Computed values

r²SCAN run on Hf3Co2In3 (P-62m) finished: shear modulus of elasticity = 69.4 GPa, Young's modulus E = 175 GPa, Poisson ratio = 0.26, ρ = 11.2 g/cm^3, modulus of hydrostatic compression = 123 GPa, AU = 0.16